DFT (r2SCAN) run on am-InGaZnO₄, O atom (bonded to 1 In, 1 Ga and 1 Zn; 2.42 Å from the defect) at interstitial H (charge -1; as a hydroxyl; nearest metals Zn at 2.6 Å, Zn at 2.7 Å, In at 2.7 Å, In at 2.9 Å and Zn at 3.4 Å) (remark: such values missed their lab check; a learned potential made the glass; it may ionize in a larger cell; metals trap two of the electrons, and in HSE06 such forms are almost never as stable as charge +1; the sign means little, as η is near 1) finished: nuclear quadrupole coupling constant C_Q of ¹⁷O = 3.96 MHz, asymmetry ηQ of the quadrupole coupling tensor = 0.92